Calculated properties

crystal & symmetry & case & method & result \\
\hline
Ge7Si2C3 & Cm & - & r²SCAN & average DOS within approximately ±0.4 eV of the Fermi level 0.045 states/eV per atom \\
cubic AgAl & Fd-3m & Ge_Al defect, 1 in 16 & GGA-PBEsol & average DOS within approximately ±0.4 eV of the Fermi level 0.343 states/eV per atom \\
orthorhombic Y2Pd5Cu5 & Pmmm & Cd_Pd defect (next to 4 Cu, 5 Pd and 3 Y), 1 in 10 & HSE & average DOS within approximately ±0.4 eV of the Fermi level 0.309 states/eV per atom \\
orthorhombic ZrTi2Co3Cu6 & Fmmm & - & HSE & average DOS within approximately ±0.4 eV of the Fermi level 0.274 states/eV per atom; enthalpy of mixing ΔH_mix from the I4/mmm end members ZrCoCu2 and TiCoCu2 7.103 meV per atom \\
tetragonal Sr2Rh3CuGa4 & P-4m2 & - & GGA-PBEsol & average DOS within approximately ±0.4 eV of the Fermi level 0.513 states/eV per atom \\
orthorhombic Hf5In3 & Cmmm & V_Hf^× defect (site 1 of 3), 32-atom cell & TM & average DOS within approximately ±0.4 eV of the Fermi level 0.819 states/eV per atom \\
Ti2Mo3Si4 & P21/c & Al substituting for Si (next to 4 Mo, 1 Si and 4 Ti), 1 in 16 & HSE & average DOS within approximately ±0.4 eV of the Fermi level 0.484 states/eV per atom \\
NbS & P3m1 & Lu substituting for Nb, 1 in 18 & TM & average DOS within approximately ±0.4 eV of the Fermi level 0.610 states/eV per atom \\
hexagonal Hf3Cu2Zn3 & P-62m & V_Cu^× defect, 24-atom cell & HISS & average DOS within approximately ±0.4 eV of the Fermi level 0.597 states/eV per atom \\
orthorhombic La4PdAg3 & Pmm2 & V_La^× defect (next to 6 Ag and 1 Pd), 32-atom cell & r²SCAN & average DOS within approximately ±0.4 eV of the Fermi level 0.910 states/eV per atom \\
cubic Zr4Ru7Si6 & Im-3m & - & HSE & average DOS within approximately ±0.4 eV of the Fermi level 0.318 states/eV per atom \\
La2ZnO2 & I4/mmm & neutral Zn vacancy, 25-atom cell & HSE & average DOS within approximately ±0.4 eV of the Fermi level 0.403 states/eV per atom \\
tetragonal Ba2Au3Sn4Ge & P-4m2 & Sn_Au^× defect (5-fold site), 30-atom cell & HSEsol & average DOS within approximately ±0.4 eV of the Fermi level 0.294 states/eV per atom \\
hexagonal SrPt3Al2 & P6/mmm & Sn_Al defect, 1 in 12 & r²SCAN & average DOS within approximately ±0.4 eV of the Fermi level 0.281 states/eV per atom \\
hexagonal InVSe2 & P-6m2 & - & r²SCAN+SOC & average DOS within approximately ±0.4 eV of the Fermi level 0.557 states/eV per atom \\
hcp copper & - & - & optB88-vdW & average DOS within approximately ±0.4 eV of the Fermi level 0.335 states/eV per atom \\
RuAgO4 & I41/a & - & r²SCAN & average DOS within approximately ±0.4 eV of the Fermi level 0.504 states/eV per atom \\
cubic Ba2ScSnO6 & Fm-3m & V_Ba^× defect, 30-atom cell & GGA-PBEsol & average DOS within approximately ±0.4 eV of the Fermi level 0.855 states/eV per atom \\
orthorhombic CaLa2Cu4Si4 & Immm & - & MS-B86bl & average DOS within approximately ±0.4 eV of the Fermi level 0.426 states/eV per atom \\
purple plague (AuAl$_2$) & Fm$\bar{3}$m & Bi atom occupying an Al lattice site, on 1 of 32 sublattice sites & HSE & average DOS within approximately ±0.4 eV of the Fermi level 0.279 states/eV per atom \\
orthorhombic Nb4Ag3AuIn4 & Imm2 & - & HSE & average DOS within approximately ±0.4 eV of the Fermi level 0.576 states/eV per atom; enthalpy of mixing ΔH_mix from the P63/mmc end members NbAuIn and NbAgIn -1.595 meV per atom \\
rhombohedral Ta2V3Mo & R-3m & N_i^× defect, 24-atom cell & AM05 & average DOS within approximately ±0.4 eV of the Fermi level 0.612 states/eV per atom \\
Ca5NbN4F2 & Amm2 & neutral Ca interstitial, 36-atom cell & LDA & average DOS within approximately ±0.4 eV of the Fermi level 0.183 states/eV per atom \\
monoclinic IrPtGe2 & P2_1/m & - & GGA-PBEsol & average DOS within approximately ±0.4 eV of the Fermi level 0.207 states/eV per atom \\
MgLa2Sn9 & P4/mmm & neutral Sn vacancy (site 3 of 4), 24-atom cell & HSE & average DOS within approximately ±0.4 eV of the Fermi level 0.476 states/eV per atom \\
body-centered tetragonal indium & - & - & r²SCAN+SOC & average DOS within approximately ±0.4 eV of the Fermi level 0.396 states/eV per atom \\
MgLaAg & P-62m & - & HSE & average DOS within approximately ±0.4 eV of the Fermi level 0.767 states/eV per atom \\
monoclinic In6GaSn2 & C2/m & Ga_Sn^× defect, 27-atom cell & SCAN+rVV10 & average DOS within approximately ±0.4 eV of the Fermi level 0.438 states/eV per atom \\
CaTi2IrO8 & Cmmm & neutral O interstitial, 24-atom cell & OFR2 & average DOS within approximately ±0.4 eV of the Fermi level 0.425 states/eV per atom \\
monoclinic CoNi4Cu3 & P2/m & Ni_Co^× defect, 32-atom cell & HSE12 & average DOS within approximately ±0.4 eV of the Fermi level 0.202 states/eV per atom; spin polarization near E_F -7.06 %; cell spin magnetic moment 21.18 Bohr magnetons; largest on-site spin moment 2.237 Bohr magnetons \\
L12 Pt3Sn & - & Mo_Sn defect, 1 in 8 & HSE & average DOS within approximately ±0.4 eV of the Fermi level 0.271 states/eV per atom; spin polarization near E_F 9.93 %; cell spin magnetic moment 2.109 Bohr magnetons; largest on-site spin moment 1.553 Bohr magnetons \\
orthorhombic ZrTi2VN4 & F222 & v_V^× defect, 32-atom cell & vdW-DF & average DOS within approximately ±0.4 eV of the Fermi level 0.423 states/eV per atom; spin polarization near E_F -1.67 %; cell spin magnetic moment 1.082 Bohr magnetons; largest on-site spin moment 1.577 Bohr magnetons \\